Computed values

* V_O–H pair near the HfO$_2$/GaN(0001) heterointerface, 0.8 Å into amorphous HfO$_2$ from interface 1 (Ga face, (0001), of GaN): r²SCAN (remark: one site in one model; includes a wider rearrangement of the stack; a lower structure may be missing; not checked against measurements) E$_{bind}$(H) (isolated-atom reference, exothermic positive, E$_F$ at midgap of GaN) 3.42 eV
* aqueous cleavage of the Ge-Ge bond of GeH2-Ge on an edge of a ten-atom cage cut from germanium and capped with H, as on a (100) face (a cluster model of germanium) by F⁻, reactants plus 3 explicit H2O, etchant conc. 1 M, direct non-adduct route: LC-ωPBE-D3(BJ)/SMD//B3LYP-D4 (remark: this method missed its lab check; ωB97M-V's barriers for Ge and SiGe are far above those from measured etch rates) activation free energy at 25 °C (largest rise from the reactants or any earlier minimum) 172.0 kJ/mol, base-10 logarithm of the per-bond Eyring rate in s⁻¹ at 25 °C and an etchant concentration of 1 mol L⁻¹ -17.3
* MFM capacitor at V = 0 (film: Pca21 Hf$_{0.5}$Zr$_{0.5}$O$_2$ (001), both electrodes: Mo (110)), 8 cation planes thick, ordered alloy, bcc Mo strained to fit the film, abrupt single-domain model, polarization counted from cubic fluorite, with Ti in place of the metal of the electrode's first plane at its top interface, at the bottom electrode: LDA on r2SCAN+rVV10 geometries (remark: the same calculation in r2SCAN+rVV10 missed its lab check; a band edge is near the Fermi level in r2SCAN+rVV10, so carriers may spill into the film; electrons in the film probably pin an interface's barrier; includes any change in the interface's bonding) ΔΦ$_B$ for electrons (P away from electrode − P toward electrode) -0.17 eV
* Si (Fd-3m, No. 227), Co dopant on the Si lattice site at the Shockley partial with 90° between its line and Burgers vector, Burgers vector 1/6⟨112⟩, line along ⟨110⟩, glide plane (111), core structure: glide set, with the double-period reconstruction, one defect per 15.4 Å of line: r²SCAN (remark: not checked against measurements) (0/-1) transition level above the bulk valence band maximum for the defect at the dislocation core 0.26 eV, ε(+1/0) − E$_{VBM}$ in the bulk 0.19 eV, ε(0/-1) − E$_{VBM}$ in the bulk 0.49 eV